Calculated properties

Calculations on a shorted capacitor of wurtzite Al0.67Sc0.33N (0001) on Pt(111) and under Au(111) (8 cation planes thick, ordered alloy with zigzag chains of the rarer cation, fcc Pt and fcc Au strained to fit the film, abrupt single-domain model) with r2SCAN+rVV10 (remark: not checked against measurements) yield a shift in the average of the top and bottom electron barriers on switching the polarization from down to up of -0.61 eV, an energy of the up-polarized state relative to the down-polarized state of -0.22 J m⁻² and a top-electrode voltage needed to cancel the built-in energy bias between the two polarities, to first order of 0.11 V.
With PBEsol ΔSCF on r2SCAN+rVV10 geometries, we obtain for a C atom (bonded to 2 C and S, and to Co of the surface) of intact adsorbed PhSH on bare Co(0001) surface (surface coverage 1.19 nm⁻²) (remark: its lab check passed, but had no case like this; at best metastable, as a reacted form is lower) an EB(C 1s) (EF = 0, calibrated to one experimental line) of 284.96 eV.
Calculations on the band of the O-H stretch of OH bonded to Hf and Si (one mode per cell) at the reacting site after the step O-HfBr3* + H2O → O-HfBr2(OH)* + HBr (earlier: HfBr4 binds at O-H and loses Br as HBr) on (101)-oriented alpha-cristobalite SiO2 with 4.9 Q3 Si-OH surface sites per nm² (cell covering 1.6 square nanometres) with DFT (PBEsol) (remark: not checked against measurements; the product may have lower forms; rough, from few k-points) yield an integrated IR absorption intensity per cell, summed over both in-plane polarisations of 160 km/mol.
Calculations on monolayer ZrS2 on a polar monolayer of CuInP2Se6 (√3×√3 on 1×1 cells, rotated by 30°, the polar layer strained to fit, the polar layer's dipole away from ZrS2, which lies on its side without the Cu) with HSE06-D3(BJ) on r2SCAN+rVV10 geometries (remark: not checked against measurements) yield a vacuum-to-vacuum electrostatic potential step (top minus bottom) of -0.415 V.
Calculations on a Si vacancy decorated with 4 H atoms near the interface of Si4O5N2 on Si(001) (3.4 Å from interface 1 on the Si side) with HISS (remark: one site in one model; a nearby site is lower; a lower state of another sort isn't counted; not checked against measurements) yield a binding energy of 4 H atoms with respect to free atoms, positive for bound, Fermi level at the Si valence-band edge of 12.95 eV and a binding energy relative to 4 free H atoms (positive if bound), Fermi level at the CBM of Si of 12.82 eV.
With DFT (r2SCAN), we obtain for In_Ta in trigonal Ta2C (tantalum hemicarbide) in P-3m1, #164 (chemical potentials bounded by the elemental phases or spontaneous vacancy formation, competing compounds not considered) (remark: not checked against measurements) a heat of solution of bulk indium at the Ta-rich limit of 3.26 eV and a heat of solution of bulk indium at the C-rich limit of 2.16 eV.
With TASK on r2SCAN+rVV10 geometries, we obtain for 2H-MoTe2 (P63/mmc) substitutionally doped with technetium to 5.4×10²⁰ cm⁻³ (4.17% of the molybdenum sites) (bulk layered, fixed cell of the undoped crystal (r2SCAN+rVV10), periodic neutral dopants, C2v site, SOC excluded) (remark: not checked against measurements; another form is close in energy, and other methods may prefer it; other states lie between the host-like edges) a calculated bandgap shift upon doping, measured between the host-like band edges of -0.009 eV.
Calculations on a Ga atom (neighbours O at 1.80, 1.82, 1.90 and 1.99 Å; nearest metal Ga at 2.97 Å; 2.1 Å from the defect) at an O vacancy (charge +2; the missing O was bonded to 1 In and 2 Ga; nearest metals Ga at 2.1 Å, Ga at 2.2 Å, In at 2.9 Å, In at 3.3 Å and Ga at 3.4 Å) in amorphous In-Ga oxide (In:Ga = 1:2) with DFT (r2SCAN) (remark: such values missed their lab check; a learned potential made the glass; the sign means little, as η is near 1) yield a ⁷¹Ga quadrupole coupling constant (C_Q) of -29.1 MHz and a quadrupole asymmetry parameter η of 0.89.
Calculations on a Ga atom (bonded to 4 O; 3.46 Å from the defect) at interstitial H (charge -1; as H on metal; nearest metals Ga at 1.5 Å, In at 2.3 Å, Ga at 2.3 Å, Ga at 3.5 Å and Ga at 3.5 Å) in amorphous In-Ga-O with In:Ga = 1:5 with DFT (r2SCAN) (remark: such values missed their lab check; a learned potential made the glass; usually not the lowest form at this charge; includes a lasting rearrangement of the glass) yield a ⁷¹Ga quadrupole coupling constant (C_Q) of 17.7 MHz and a quadrupole asymmetry parameter η of 0.33.
With ωB97M-V/SMD//B3LYP-D4, we obtain for Si-Si back-bond oxidation of corner SiH-Si on an H-saturated Si10 cluster mimicking a (111) silicon face, by H2O2 and NH3 in water (3 extra waters included explicitly, relative to the preassociated etchant at 1 M, multistep oxidation path) (remark: this method missed its lab check; the change with temperature is unreliable) a maximum Gibbs energy rise from the reactants or any minimum to a later transition state at 80 °C of 85.4 kJ mol⁻¹ and a log10(k_Eyring/s⁻¹) per bond at 80 °C with 1 mol/L pre-associated etchant of 0.2.
Calculations on the dissociation of adsorbed CH3CH2I into CH3CHI* and H* on Ru(0001) carrying 0.6 p-cymene per nm² (1.59 nm² cell, cymene: p-cymene) with harmonic transition-state theory on r2SCAN+rVV10//rev-vdW-DF2 (remark: the same calculation in rev-vdW-DF2 missed its lab check on clean surfaces' barriers; only an estimate, as no saddle converged; further bonds break past the saddle) yield a log10 k_fwd (s⁻¹) at 200 °C of -1.0, a log10 k_fwd (s⁻¹) at 300 °C of 1.5 and a log10 k_fwd (s⁻¹) at 400 °C of 3.2.
Calculations on H interstitial near the Si(001) interface with Si2N2O (depth of 4.5 Å in amorphous Si2N2O from interface 2, 1 N neighbor(s) in charge state +1, 1 N neighbor(s) in charge state -1) with hybrid DFT (HSE06) (remark: one site in one model; its rebonding leaves an atom further out short of a bond; the H stays a proton, with its electrons on the stack's own atoms; its depth differs with its charge) yield a M_tot (spin) for charge state -1 of 0.00 μB, a H–N bond length, the shortest bond of the H atom, in charge state -1 of 1.014 Å and a partial charge of the hydrogen atom from intrinsic atomic orbitals, charge state -1 of 0.33 e.
Calculations on CH3N(CH3)CH2CHCH2* on Al/Cu-terminated θ-CuAl2(101) with rev-vdW-DF2 (remark: this method missed its lab check) yield an energy of adsorption (negative = exothermic) of -1.49 eV and a formation energy relative to CH4(g), NH3(g) and H2(g) of 3.86 eV.
Calculations on an O atom (bonded to 2 Ga and 2 Zn; to 2 Ga and 1 Zn without the defect; 3.21 Å from the defect) at an O vacancy with one H 2.8 Å away (charge -1; as H on metal; the missing O was bonded to 2 In, 1 Ga and 1 Zn; the metals nearest to the vacant site are In at 1.5 Å, In at 2.1 Å, Zn at 2.2 Å, Ga at 2.2 Å and Ga at 3.4 Å) in amorphous InGaZnO_x (In/Ga/Zn molar ratio 3/1/2) with HSE06 on r2SCAN geometries (remark: such values missed their lab check; a learned potential made the glass; metals trap two of the electrons, and in HSE06 such forms are almost never as stable as charge +1) yield a ¹⁷O QCC (C_Q) of 2.42 MHz.
Calculations on the gas-phase MoH2Cl2 + AlH3 ligand-exchange product complex before dissociation into MoH3Cl and AlH2Cl (total spin 1) with ωB97X-D3(BJ) yield a Mayer bond index of the additional H–Al bond joining the two reactants of 0.43, a Hirshfeld partial charge summed over the first reactant's atoms of -0.12 e and a Nα − Nβ on the first reactant fragment of 1.92.
Calculations on the reaction SiH3SiH2SiH2* → SiH3SiH2* + SiH2* on Co/Si-terminated CoSi2(110) with rev-vdW-DF2 (remark: not checked against measurements; a bond is so stretched that an adsorbate may be little more than its pieces) yield a reaction energy at infinite separation of the adsorbed species of -0.45 eV.
Calculations on a Ga atom (neighbours O at 1.83, 1.83, 1.87 and 1.90 Å; nearest metal Ga at 2.89 Å; 3.46 Å from the defect) at interstitial H (charge +1; as a hydroxyl; nearest metals Ga at 2.3 Å, Ga at 2.4 Å, Ga at 2.6 Å, Zn at 2.6 Å and Ga at 3.1 Å) in amorphous Ga-Zn oxide (Ga:Zn = 5:1) with HSE06 on r2SCAN geometries (remark: such values missed their lab check; a learned potential made the glass) yield a ⁷¹Ga quadrupole coupling constant (C_Q) of 24.9 MHz and a quadrupole asymmetry parameter η of 0.54.
With r2SCAN ΔSCF, we obtain for a nearest-neighbor N_O–Mo_In pair in bixbyite indium oxide in Ia-3, #206 (charge +2, on the In site with 6 O at 2.13 to 2.23 Å, atom: Mo with 1 N at 1.75 Å and 5 O at 1.90 to 2.35 Å, part of the defect) (remark: such values missed their lab check, which had only other elements) an initial-state contribution to the Mo 3d core-level shift relative to substitutional Mo on the In site in charge state +3 of -1.36 eV.
Calculations on the protolytic elimination of HF from TaF5 + HBr to form TaBrF4 in the gas phase with CCSD(T)//ωB97X-D3(BJ) (remark: the same calculation in ωB97M-V missed its lab check on activation energies; the saddle lies below the separated products; its basis overbinds saddles with such heavy atoms, so the barrier is probably too low) yield an activation enthalpy at 298 K relative to the separated reactants on the singlet surface of 19.6 kJ mol⁻¹.
Calculations on Zn on Al's site next to a vacancy of Al in wurtzite AlN in P63mc (in its lowest form at each charge) with hybrid DFT (HSE06) (remark: the pair may not be bound; not checked against measurements) yield a change in defect formation energy at -1.5% volumetric strain under hydrostatic deformation, charge state -2, Fermi level at the VBM of 166 meV, a change in defect formation energy at +1.5% volumetric strain under hydrostatic deformation, charge state -2, Fermi level at the VBM of -182 meV, a strain-induced shift in formation energy under -2% in-plane biaxial strain on (001), q = -2, EF = E_VBM of 719 meV, a strain-induced shift in formation energy under +2% in-plane biaxial strain on (001), q = -2, EF = E_VBM of -873 meV, a formation enthalpy change of the defect in charge state -2 with uniaxial loading along [100] to -1% strain, preferred orientation, Fermi energy at the valence-band edge of 131 meV and a formation enthalpy change of the defect in charge state -2 with uniaxial loading along [100] to +1% strain, preferred orientation, Fermi energy at the valence-band edge of -175 meV.
Calculations on a nearest-neighbor Sc_Hf–Al_Hf pair in ordered Hf0.5Zr0.5O2 in Pc, #7 (polar orthorhombic phase, Hf and Zr in alternate (001) planes, charge -1, spin 1/2, about C1 symmetry, nucleus: Hf with 7 O at 2.05 to 2.25 Å, 3.65 Å from the atom with the most spin) with DD-PBE0 on HSE06 geometries (remark: this charge is never the stable one) yield a local spin population from Voronoi analysis of -0.001 electrons.
With rev-vdW-DF2, we obtain for atomic C on the TiN(100) surface (1.4 C atoms/nm², most stable site) (remark: run without spin, though it may be magnetic) a maximum host-atom displacement Δr_max of 0.17 Å and a lattice distortion energy of the host of 0.49 eV.
Calculations on the reaction Ca* + NbF5(g) → [1 Nb in Ca's place, with 3 F adsorbed]* + CaF2(g) at a top Ca atom (originally bonded to 5 O) on clean (100) surface of CaO (simulation cell with a 1.37 nm² cross-section parallel to the surface) with r2SCAN+rVV10 (remark: not checked against measurements) yield a ΔE of the conversion reaction of -1.69 eV.
Calculations on a nearest-neighbor Ti_Si–Mg_Si pair in 4H-silicon carbide (4H polytype, charge -1, spin 1/2, on the quasi-cubic site of Si and the quasi-cubic site of Si, about C1 symmetry, nucleus: C with 3 Si at 1.81 to 1.82 Å and 1 Mg at 2.07 Å, 3.47 Å from the atom with the most spin) with DD-PBE0 on HSE06 geometries yield a carbon-13 contact hyperfine coupling of 3.21 MHz, an axial component b of the carbon-13 hyperfine tensor (A∥ = a + 2b) of 4.15 MHz and a local spin population from Voronoi analysis of 0.038 electrons.
Calculations on the etch step (*N)3SiF + HCl(g) → (*N)2SiClF + *NH (HCl breaking the Si-N back bond) on amorphous Si3N4 substrate covered with NH2 at 4.3 per nm² and NH at 4.3 per nm² (fourfold-coordinated Si, initially 1.61 Å from F and 1.74/1.74/1.75 Å from its N neighbors, 1.74 Å bond dissociates, 1.16 nm² simulation cell) with transition-state theory on r2SCAN+rVV10 (remark: this method missed its lab check on barriers; a higher saddle may lie on the way; its edge-sharing tetrahedra may be unusually reactive; one patch of a glass that a learned potential made; one site of one small amorphous model; the saddle covers only a later part of the step; the surface is metastable, as it has a lower form) yield a log base 10 of the number of barrier crossings per second per open site from the gas at 250 °C and 1 Torr of -10.6 and a log base 10 of the number of barrier crossings per second per open site from the gas at 600 °C and 1 Torr of -5.5.
Calculations on one B atom on free-standing monolayer 1H-MoS2 lacking two S atoms, one from each face and as near each other as possible (where the atom lands) with rev-vdW-DF2 on r2SCAN+rVV10 geometries yield a M_tot (spin) of 1 μB.
With HSE06 on r2SCAN geometries, we obtain for an O atom (bonded to 1 Ga and 2 Zn; 3.03 Å from the defect) at an O vacancy with one H 4.2 Å away (charge -1; as H on metal; the missing O was bonded to 1 Ga and 3 Zn; the metals nearest to the vacant site are Zn at 1.4 Å, Zn at 1.4 Å, Zn at 1.6 Å, Zn at 3.4 Å and Zn at 3.4 Å) in amorphous InGaZnO_x (In/Ga/Zn molar ratio 1/3/6) (remark: such values missed their lab check; a learned potential made the glass; metals trap two of the electrons, and in HSE06 such forms are almost never as stable as charge +1) a ¹⁷O QCC (C_Q) of 5.50 MHz.
Calculations on a short-circuited W(110)/ZrO2(001)/W(110) capacitor with a polar Pca2_1 film (8 cation planes thick, bcc W strained to fit the film, abrupt single-domain model, polarization counted from cubic fluorite, with 1/2 O removed for each outermost cation at its top interface, polarized away from the top interface) with r2SCAN+rVV10 (remark: not checked against measurements; includes any change in the interface's reconstruction) yield an uncorrected ΔE_red (stoichiometric → reduced interface, vs. O2 at 0 K) of 4.38 eV per O removed.
With r2SCAN+rVV10, we obtain for antipolar orthorhombic (Pbca) ZrO2 with Nd on 6.25% of the cation sites and compensating vacancies on 1.56% of the O sites (clamped to the polar phase's (001) plane at -2% biaxial strain, in its own lowest orientation, one quasi-random Zr30Nd2O63 cell) (remark: not checked against measurements) a smallest pseudocubic lattice constant of 4.982 Å, an intermediate pseudo-cubic cell parameter of 5.189 Å and a longest pseudocubic lattice parameter of 5.293 Å.
With r2SCAN+rVV10, we obtain for the reaction Sb(CH3)3(g) → Sb(CH3)2* + CH3* (dissociative adsorption; the two halves go to facing atoms of two dimer rows) at whichever two nearby dimer atoms give the lowest path (bare Ge and bare Ge) on clean Ge(001) 2×1 (cell cross-section 2.56 nm² parallel to the surface) a d(Sb–Ge) at the TS (bond formed) of 3.03 Å, a d(C–Ge) at the TS (bond formed) of 2.45 Å, a TS bond length of the Sb–C bond that is cleaved of 2.42 Å and a lower-bound estimate of the transition structure's imaginary frequency of 176 cm^-1.
With B3LYP-D4/C-PCM, we obtain for the first intermediate in the aqueous cleavage of the Si-N bond of SiF3-NHCH3 (a cluster model of SiCN) by water (helped by H3PO4) (3 further explicit waters, etchant at 1 mol/L, associative path; at this point: adduct) an internuclear distance of the scissile Si–N bond to the leaving group of 1.697 Å, a new-bond length d(Si–O) of 1.721 Å and a bond angle between the newly attached and departing groups of 123 deg.
With DFT (r2SCAN), we obtain for Ga_Zr in monoclinic zirconia (total spin moment of 2 μB in the +1 charge state and 1 μB in the 0 charge state, with a metastable structure in the +1 charge state) (remark: the same atoms are lower as another defect; one charge would lose its carrier to a band; such values missed their lab check) a 1D effective phonon energy ħΩ, charge +1, +1/0 CCD of 28 meV, an energy released on relaxing charge state 0 from the equilibrium geometry of charge state +1 to its own of 0.74 eV, a Huang–Rhys factor S for relaxation in charge state 0 from the geometry of charge state +1 of 16, a 1D effective phonon energy ħΩ, charge 0, +1/0 CCD of 37 meV and a PL FWHM (0 K, electron capture, initial charge +1) of 0.44 eV.